Calculated properties

## quaternary Heusler SnNiCoMn, biaxially strained by +1% in the (001) plane, cell otherwise fixed
LDA results
D(E) averaged from about 0.2 eV below to about 0.2 eV above EF: 0.938 states/eV per atom
Fermi velocity averaged over the Fermi surface: 3.069 10⁵ m/s
spin polarization near the Fermi level: -42.91 %
maximum local spin moment: 3.332 μ_B

## AlGa2Ni2 (P-3m1), (0001) plane strained biaxially by -1%
PBEsol results
D(E) averaged from about 0.2 eV below to about 0.2 eV above EF: 0.261 states/eV per atom
strain energy: 2.695 meV/atom
⟨σ∥⟩ (tension positive): -3.305 GPa

## In2SnBi2 (C2/m), +0.5% biaxial strain in the (100) plane
PBEsol results
remark: doubtful
D(E) averaged from about 0.2 eV below to about 0.2 eV above EF: 0.463 states/eV per atom

## B2 ruthenium monoaluminide, shear strain of +4.5% between the [001] and [110] directions
PBEsol results
D(E) averaged from about 0.2 eV below to about 0.2 eV above EF: 0.777 states/eV per atom
Fermi velocity averaged over the Fermi surface: 5.621 10⁵ m/s
strain energy: 11.45 meV/atom
shear component of the stress tensor: 6.215 GPa

## Mo3Nb5 (P4/mmm), (100) plane strained biaxially by +1%
LDA results
D(E) averaged from about 0.2 eV below to about 0.2 eV above EF: 0.788 states/eV per atom

## Rh2Ru4TiTa (P4/mmm)
HSE12s results
D(E) averaged from about 0.2 eV below to about 0.2 eV above EF: 0.882 states/eV per atom

## TaTiNb4Si4 (P4/m), -0.5% biaxial strain in the (001) plane
HSE06 results
D(E) averaged from about 0.2 eV below to about 0.2 eV above EF: 0.396 states/eV per atom
strain energy: 0.978 meV/atom
⟨σ∥⟩ (tension positive): -2.194 GPa

## NbGeAs (P4/nmm)
LDA results
D(E) averaged from about 0.2 eV below to about 0.2 eV above EF: 0.325 states/eV per atom

## GaMo2C (R3m)
r2SCAN+SOC results
D(E) averaged from about 0.2 eV below to about 0.2 eV above EF: 0.485 states/eV per atom
Fermi velocity averaged over the Fermi surface: 4.745 10⁵ m/s

## Zn2AuY3 (P-3m1)
HSE06 results
D(E) averaged from about 0.2 eV below to about 0.2 eV above EF: 0.601 states/eV per atom

## BaY2Si6 (R-3m)
r2SCAN-L results
remark: doubtful
D(E) averaged from about 0.2 eV below to about 0.2 eV above EF: 0.526 states/eV per atom

## L12 NiAu3
optB86b-vdW results
remark: doubtful
D(E) averaged from about 0.2 eV below to about 0.2 eV above EF: 0.747 states/eV per atom
Fermi velocity averaged over the Fermi surface: 4.372 10⁵ m/s

## V5Ni (Cmmm), at 1.5 GPa
HISS results
D(E) averaged from about 0.2 eV below to about 0.2 eV above EF: 0.744 states/eV per atom

## Sc2N (P-3m1)
HSE06 results
D(E) averaged from about 0.2 eV below to about 0.2 eV above EF: 0.655 states/eV per atom
Fermi velocity averaged over the Fermi surface: 3.129 10⁵ m/s
second-order elastic constant C11: 245.5 GPa
second-order elastic constant C12: 67.76 GPa
second-order elastic constant C13: 31.75 GPa
second-order elastic constant C33: 222.2 GPa

## Sc2Ni2Ge (Immm), +3% biaxial strain in the (010) plane
AM05 results
D(E) averaged from about 0.2 eV below to about 0.2 eV above EF: 0.762 states/eV per atom

## ZnCoHf (Cmcm), uniaxially strained by +1.5% along [100]
r²SCAN results
D(E) averaged from about 0.2 eV below to about 0.2 eV above EF: 0.494 states/eV per atom
strain energy: 1.574 meV/atom
uniaxial tensile stress (negative in compression): 2.400 GPa